{"formula": "diamond cubic Si", "sg": "Fd-3m", "case": "complex formed by gold at a substitutional site and an interstitial oxygen atom (Au_Si–O_i), spin-polarized, total moment 1 μB at charge state 0 and 0 μB at charge state -1", "xc": "HISS", "remark": "from an extrapolated curve; such barriers missed their lab check, and real ones can be far lower", "classical capture barrier from the configuration-coordinate curves (hole capture at charge -1) [eV]": 0.93}
{"formula": "abstraction In(CH3)3(g) + CF3(g) → In(CH2)(CH3)2(g) + CHF3(g)", "xc": "ωB97M-V//ωB97X-D3(BJ)", "Eckart tunneling factor at the highest transition state (100 °C)": 6.1, "Eckart tunneling factor at the highest transition state (200 °C)": 3.1, "Eckart tunneling factor at the highest transition state (300 °C)": 2.2, "Eckart tunneling factor at the highest transition state (400 °C)": 1.8}
{"formula": "amorphous multicomponent oxide with In, Ga and Zn cations in a mole ratio of 1:2:1", "case": "In atom (with a share of the trapped electrons; neighbours O at 2.16, 2.24, 2.26, 2.48 and 2.49 Å; nearest metal Ga at 2.72 Å; 2.92 Å from the defect) at interstitial H (charge -1; as a hydroxyl; nearest metals Ga at 2.3 Å, Ga at 2.4 Å, In at 2.5 Å, Ga at 2.6 Å and In at 2.9 Å)", "xc": "r²SCAN", "remark": "not checked against measurements; a learned potential made the glass; metals trap two of the electrons, and in HSE06 such forms are almost never as stable as charge +1; includes a lasting rearrangement of the glass; without the cell's charged background, about 0.2 eV higher per unit of positive charge; with the core hole its sign may differ", "initial-state In 1s binding-energy shift (relative to its element's mean in the defect-free film) [eV]": 0.44, "initial-state In 1s binding-energy shift (relative to the same atom without the defect) [eV]": 0.49}
{"formula": "H3PO4-assisted hydrolysis of the Si-O bond in the Si(C2H5)(CH3)2-OSiH3 cluster model of a silylated oxide or low-k film, in aqueous solution", "case": "with 3 extra water molecules treated explicitly, 1 mol L⁻¹ etchant, direct pathway involving no adduct", "xc": "ωB97M-V/SMD//B3LYP-D4", "remark": "this method missed its lab check", "electronic energy of the reactant complex relative to the separated reactants [kJ/mol]": -45.1, "electronic energy of the transition state relative to the separated reactants (Si-O forms, Si-O breaks and 2 H transfers) [kJ/mol]": 33.1, "electronic energy of the product complex relative to the separated reactants [kJ/mol]": -25.9}